Calculated properties

Y3PdZn2 [P4/mmm, #123] / r2SCAN meta-GGA / elastic constant C11 120 GPa / elastic constant C12 53.5 GPa / elastic constant C13 53.4 GPa / elastic constant C33 107 GPa / elastic constant C44 38.8 GPa / elastic constant C66 44.2 GPa
YCu6Si2 [P4/mmm, #123] / r2SCAN meta-GGA / elastic constant C11 233 GPa / elastic constant C12 47.4 GPa / elastic constant C13 118 GPa / elastic constant C33 199 GPa / elastic constant C44 87.7 GPa / elastic constant C66 36.0 GPa
BaBi2O6 [Fddd, #70] / r2SCAN meta-GGA (remark: elastically unstable) / elastic constant C44 44.3 GPa / elastic constant C55 -6.6 GPa / elastic constant C66 28.9 GPa
Ca2Ag4Al5 [Fmmm, #69] / r2SCAN meta-GGA / elastic constant C11 143 GPa / elastic constant C12 47.1 GPa / elastic constant C13 45.5 GPa / elastic constant C22 92.9 GPa / elastic constant C23 45.2 GPa / elastic constant C33 135 GPa